Computed values

When CaRuO3 (Pnma) is calculated with time-dependent LDA, the energy loss at the strongest EEL peak by time-dependent density functional theory is 35.9 eV. We ran time-dependent r2SCAN on In4S5Se (Pmmn, #59) and found that its energy loss at the strongest EEL peak by time-dependent density functional theory is 16.4 eV. We ran time-dependent r2SCAN on PrNi2As2 (P4/nmm) and found that its energy loss at the strongest EEL peak by time-dependent density functional theory is 18.0 eV. When D019 Fe3Sn (P63/mmc, #194) is calculated with time-dependent r2SCAN, the energy loss at the strongest EEL peak by time-dependent density functional theory is 18.7 eV. We ran time-dependent r2SCAN on IrMgZn2 (Cmcm, #63) and found that its energy loss at the strongest EEL peak by time-dependent density functional theory is 17.3 eV. We ran time-dependent r2SCAN on Li2FeSiS4 (Pmn21) and found that its energy loss at the strongest EEL peak by time-dependent density functional theory is 18.9 eV. When Ti2GeSi3 (C2221) is calculated with time-dependent r2SCAN, the energy loss at the strongest EEL peak by time-dependent density functional theory is 19.1 eV. We ran time-dependent r2SCAN on Al2MgS4 (Fd-3m, #227) and found that its energy loss at the strongest EEL peak by time-dependent density functional theory is 19.2 eV.